We ran r2SCAN on a B2 RhGa(110) slab (4.2 Å film) and found that its mean distance to the nearest neighbour is 2.590 Å, its distance between the film's outermost nuclei is 2.247 Å and its shortest distance between two atoms is 2.590 Å.
When an O_i^0 center in Ti2FeIr [Fm-3m] (32-atom cell, from the pure elements) is calculated with r2SCAN, the formation energy is -2.52 eV.
When a Cr_Ni center in delta-Al3Ni2 (1 in 12) is calculated with HSE06, the density of states within about 0.4 eV of the Fermi level is 0.222 states/eV per atom, the spin polarisation near the Fermi level is -0.62 %, the net spin moment of the cell is 3.884 μB and the largest spin moment on one atom is 3.440 μB.
When a PtNi5(110) slab [P4/mmm] (7.3 Å film) is calculated with MEAM (force field), the surface energy is 1.88 J/m².